DFT results

With r2SCAN on HSE06 geometries, we obtain for the C_i defect in GaAs (charge 0, spin 1, about Cs symmetry, nucleus: As with 4 Ga at 2.42 to 2.46 Å, 4.92 Å from the atom with the most spin, mean of 2 alike) a quadrupole coupling eQVzz/h of ⁷⁵As of 16.1 MHz and a net spin on the atom (in its Voronoi cell) of 0.033 electrons.